Computed values

Calculations on TiCrMo in Imma with OFR2 yield a density of states within about 0.4 eV of the Fermi level of 0.691 states/eV per atom and an energy of mixing from TiCr2 and TiMo2 in the Fd-3m structure of 31.85 meV/atom.
Calculations on Hf2MoAl3 in R-3m with PET-OMat-S (machine-learned potential) yield an elastic constant C44 of 88.31 GPa, a Poisson's ratio (Hill average) of 0.262, a longitudinal speed of sound in a polycrystal of 5.205 km/s, a transverse speed of sound in a polycrystal of 2.958 km/s and an elastic Debye temperature of 376.4 K.
Calculations on LaYO₄ in P1 (ε_biax = +3% in the (010) plane) with HSE06 yield a volume of 14.7 Å³ per atom.
With LDA, we obtain for CdPbP2 in I-42d an elastic constant C44 of 39.34 GPa, a Poisson's ratio (Hill average) of 0.297, a longitudinal speed of sound in a polycrystal of 4.025 km/s, a transverse speed of sound in a polycrystal of 2.164 km/s and an elastic Debye temperature of 244.4 K.